We ran BEEF-vdW on Mg2GaAl2InO8 [Cm] (remark: doubtful) and found that its hole mass (harmonic mean over directions) is 2.066 m_e.
We ran GFN1-xTB (tight binding) on B₄PN₃ [No. 44] and found that its hole mass (harmonic mean over directions) is 1.194 m_e and its highest zone-centre vibration of the computed cell is 1217 cm⁻¹.
When InGa₂TeSe₂ [No. 8] is calculated with r²SCAN+D3(BJ), the hole mass (harmonic mean over directions) is 0.261 m_e.
We ran MS0 on MgBeZnTe₃ [No. 156] and found that its hole mass (harmonic mean over directions) is 0.298 m_e.
When Sc3BiSe4TeS [Cm] is calculated with r²SCAN+rVV10, the hole mass (harmonic mean over directions) is 0.764 m_e and the energy of mixing from Bi4Se4TeS and Sc4Se4TeS in the C2/m structure is 8.893 meV/atom.
When Y₂S₂Se [No. 71] is calculated with GLLB-SC (remark: doubtful), the hole mass (harmonic mean over directions) is 0.523 m_e.
When a 2D sheet of HfPtS₃Se [No. 6] (2 layers) is calculated with r²SCAN+D3(BJ), the hole mass (harmonic mean over directions) is 0.874 m_e.
When ZnSnPSb [Cc] is calculated with DFT (r2SCAN), the hole mass (harmonic mean over directions) is 0.101 m_e.